At the r2SCAN+rVV10 level, monoclinic Si3O5(OH)2 (space group C2) shows a heat of formation of -2.5 eV atom⁻¹.
According to r2SCAN, rhombohedral Sr11Cu2S7 (space group R3m) (without spin polarization) has a heat of formation of -1.7 eV atom⁻¹.